Q: What does r2SCAN+U+rVV10 give for triclinic CsAg$_2$MnCl$_6$ (space group P$\bar{1}$)?
A: The average Bader charge of Cs is 0.90 e, the average Bader charge of Ag is 0.74 e, the average Bader charge of Mn is 1.46 e and the average Bader charge of Cl is -0.64 e.

Task: estimate the r2SCAN result for orthorhombic MnFeB (space group Cmcm).
Answer: logarithmic volume derivative of the magnetic moment 1.16 and B 196 GPa